Calculated properties

crystal; symmetry; theory; single-crystal elastic constant C44 [GPa]; Poisson's ratio (Voigt–Reuss–Hill average); vL (polycrystal) [km s⁻¹]; aggregate shear-wave velocity VS [km s⁻¹]; θD from elastic constants [K]
intermetallic Rh₄Pt; I4/m; PET-OMat-S (machine-learned potential); 157.7; 0.271; 5.483; 3.074; 419.3